## Y2Ga2AlN5 (Cm)
PBEsol results
mean atomic volume: 11.9 A^3/atom